First-principles data

HSE06 hybrid DFT predicts that a S atom occupying an O lattice site in bixbyite In2O3 (Ia-3, cubic) (charge +3, spin 1/2, about C1 symmetry, nucleus: In with 6 O at 2.11 to 2.22 Å, 4.84 Å from the atom with the most spin) (remark: this charge is never the stable one; the isotropic part lacks core polarization) has a smallest-magnitude principal value of the ¹¹⁵In hyperfine tensor of -67.4 MHz, a principal ¹¹⁵In hyperfine coupling constant of intermediate magnitude of -75.0 MHz and an A(¹¹⁵In) principal value (largest in magnitude) of -76.2 MHz.

HSE06 hybrid DFT predicts that a Tc atom occupying a Ga lattice site in InGaZnO4 (P2/m, monoclinic) (Ga and Zn ordered in rows, charge +3, spin 1/2, about Cs symmetry, nucleus: In with 6 O at 2.11 to 2.37 Å, 3.7 Å from the atom with the most spin, mean of 2 alike) (remark: the isotropic part lacks core polarization) has a smallest-magnitude principal value of the ¹¹⁵In hyperfine tensor of 4.95 MHz, a principal ¹¹⁵In hyperfine coupling constant of intermediate magnitude of 5.18 MHz and an A(¹¹⁵In) principal value (largest in magnitude) of 8.09 MHz.